Calculated properties

compound; space group; case; method; remark; result
α-Al2O3; R-3c; La on Al's site next to a vacancy of Al; DFT-HSE06; "La_Al–v_Al(+2) can rearrange into a lower defect; the host may rearrange around La_Al–v_Al(+2); La_Al–v_Al can rearrange into a lower defect; v_Al(+3) can rearrange into a lower defect; the host may rearrange around v_Al(+3); v_Al can rearrange into a lower defect"; pairing energy (positive means attraction) for Fermi energy at the valence band edge 0.62 eV
monoclinic zirconia; -; Al-Ca pair (Al_{Zr}–Ca_{Zr}); PBE0; "the host may rearrange around Al_Zr–Ca_Zr(-1); the host may rearrange around Ca_Zr(0)"; pairing energy (positive means attraction) for (Al_{Zr}–Ca_{Zr})[-1] formed from Al_{Zr}[-1] + Ca_{Zr}[0] 1.31 eV
m-hafnium oxide; -; C-C pair (C_{O}–C_{O}); DFT-r2SCAN; a level of C_O–C_O may be missing; "lowest energy found relative to the nearest-neighbour configuration for defects 3.64 Å apart in charge state -4 -0.25 eV; lowest energy found relative to the nearest-neighbour configuration for defects 3.84 Å apart in charge state -4 -0.30 eV"
HgGa₄As₄Se; R3m, No. 160; Se vacancy; r2SCAN+rVV10 with HSE06 band edges; -; "zero-phonon line for hole capture in charge state -1 0.74 eV; lattice reorganization energy λ (h⁺ capture, initial q = -1) 0.17 eV; average phonon energy ⟨ħω⟩ for hole trapping at a defect of charge -1 16 meV; lower bound to the Huang-Rhys S factor for hole capture at a centre in charge state -1 10.6; classical barrier for nonradiative hole capture in charge state -1 0.47 eV; vertical emission energy for radiative hole capture by the -1 state 0.57 eV"
Bi₃In₅S₁₂; C2/m, No. 12; In antisite on the Bi site, 4i site at (0.45, 0, 0.29), under the growth conditions most favorable for the defect; r2SCAN with HSE06 band edges; further charges may be stable; midgap formation energy 0.60 eV
tristrontium silicate; I4/mcm, No. 140; (112)-oriented surface, terminated by half a layer of Sr over O; DFT-r2SCAN; -; surface energy per unit area 1.1 J m-2
K₆CoS₄; P6₃mc, No. 186; (112̄0)-oriented surface, terminated by K over KS; r2SCAN+rVV10; -; surface energy per unit area 0.4 J m-2
C₁₂H₁₀N₂O₄SZn; C2/c, No. 15; (010)-oriented surface, terminated by 2 O over S, 2 O, half a layer of H, Zn, C₂H₂, C₂N₂ and C₄H₂; r2SCAN+rVV10; -; surface energy per unit area 0.4 J m-2